1. GdP (space group Fm-3m), (001) surface, 11.3 Å film: HSE06 (remark: doubtful) spin polarization around the Fermi energy 68.42 %
2. Ti₂TaSi₆ (space group No. 21): PET-OMat-S (machine-learned potential) bulk modulus K 151 GPa
3. KPb₂C₂O₆F (space group No. 194): vdW-DF-C09 average electron effective mass 0.56 mₑ
4. Ag2B2SSe3 (space group C2), (100) surface, 4.5 Å film: HSE06 E_surf 0.56 J/m²